{"formula": "gaseous V(OH)(OEt)3⁻", "case": "triplet, anion of: triethoxo(hydroxo)vanadium", "xc": "ωB97X-D3(BJ)", "shortest central atom–ligand distance d(V–O) [Å]": 1.888, "longest V–O distance from the central atom to a ligand [Å]": 1.896, "smallest O–V–O bond angle [°]": 105, "widest angle at vanadium between two V–O bonds [°]": 117}